DFT results

AM05 predicts that orthorhombic IrV (-1.2% uniaxial strain along [010]) has a DOS near EF (about ±0.2 eV) of 0.656 states/eV per atom and a Fermi velocity averaged over the Fermi surface of 2.769 10⁵ m/s.

LDA (VWN) predicts that ZnPd3 (Pm-3m) (+1.5% biaxial strain in the (001) plane) has a DOS near EF (about ±0.2 eV) of 1.051 states/eV per atom and a Fermi velocity averaged over the Fermi surface of 3.489 10⁵ m/s.

r2SCAN gives Hf3NbGa2N2 (P3m1) a DOS near EF (about ±0.2 eV) of 0.422 states/eV per atom.

r²SCAN+D3(BJ)-ATM gives La4AsPBr4 (C2/m) a DOS near EF (about ±0.2 eV) of 0.342 states/eV per atom.

r²SCAN+D3(BJ) gives NbO (niobium monoxide) (Pm-3m) (+3% biaxial strain in the (110) plane, other dimensions held) a DOS near EF (about ±0.2 eV) of 0.361 states/eV per atom, a strain energy per atom of 40.13 meV atom⁻¹ and a half-trace of the in-plane stress tensor (compression negative) of 16.21 GPa.

WC gives RuTa3 (Immm) a DOS near EF (about ±0.2 eV) of 0.557 states/eV per atom and a Fermi velocity averaged over the Fermi surface of 5.000 10⁵ m/s.

SCAN predicts that SnAl2Fe3 (P-3m1) has a DOS near EF (about ±0.2 eV) of 0.519 states/eV per atom, a spin polarization ratio near the Fermi energy of -46.52 % and a maximum local spin moment of 2.196 μ_B.

r2SCAN predicts that GaAgBa (P4/nmm) has a DOS near EF (about ±0.2 eV) of 0.783 states/eV per atom, a free-carrier plasma energy averaged over all directions of 3.658 eV, an in-plane Drude plasma frequency of 4.319 eV, a bare c-axis plasma frequency ωp,c of 1.685 eV, a ρ × λ (directional average) of 17.39 10⁻¹⁶ Ω m² and a bulk resistivity × MFP, basal plane of 12.46 10⁻¹⁶ Ω m².

r2SCAN predicts that AlRu4Nb3 (I4/mmm) has a DOS near EF (about ±0.2 eV) of 0.697 states/eV per atom.

LAK predicts that SnZn2AuCa (I4mm) has a DOS near EF (about ±0.2 eV) of 0.389 states/eV per atom.

PBEsol gives InCu2La2 (Immm) a DOS near EF (about ±0.2 eV) of 0.817 states/eV per atom, a GH of 20.35 GPa, an aggregate Young's modulus Y (VRH) of 55.38 GPa, a Poisson's ratio from the Hill-averaged bulk and shear moduli of 0.360, an aggregate compressional wave velocity VP of 3.512 km/s and an aggregate shear-wave velocity VS of 1.641 km/s.

TM predicts that CoPtSi (F-43m) (on the lattice of PtPdSi) has a DOS near EF (about ±0.2 eV) of 0.585 states/eV per atom, a Fermi velocity averaged over the Fermi surface of 5.167 10⁵ m/s and a maximum local spin moment of 0.028 μ_B.

r2SCAN predicts that Ti3Y (P63/mmc) has a DOS near EF (about ±0.2 eV) of 1.163 states/eV per atom.

HSE06 predicts that GaRuZr (P-62m) has a DOS near EF (about ±0.2 eV) of 0.230 states/eV per atom.

PBEsol gives CuO (P42/mmc) (-1.2% uniaxial strain along [001]) a DOS near EF (about ±0.2 eV) of 0.538 states/eV per atom, a Fermi velocity averaged over the Fermi surface of 3.094 10⁵ m/s, a free-carrier plasma energy averaged over all directions of 3.730 eV, an in-plane Drude plasma frequency of 3.156 eV, a bare c-axis plasma frequency ωp,c of 4.670 eV and a ρ × λ (directional average) of 11.88 10⁻¹⁶ Ω m².

vdW-DF3-opt2 predicts that CuCaCN (P4/nmm) has a DOS near EF (about ±0.2 eV) of 0.362 states/eV per atom.